Experimentally, unstrained CaO (NaCl type, Fm-3m) has a smallest direct gap of 6.88 eV (single crystal, 2 K, direct gap at X point). Within LDA, rock-salt CaO [Fm-3m] (+1.2% uniaxial strain along [110]) is found to have a calculated minimum direct band gap of 3.819 eV.
Zr4TlCdC2 [P-6m2] was studied in r2SCAN, where its N(E) within ~0.2 eV of E_F equals 0.506 states/eV per atom.
Within PET-OMat-S (machine-learned potential), NbRu7 [#225] is found to have a softest optical mode frequency at q = 0 (negative if unstable) of 59.39 cm⁻¹.
Y2C3N6 [C2/m] (+1% uniaxial strain along [010]) was studied in PBEsol, where its atomic volume equals 12.5 Å³/atom.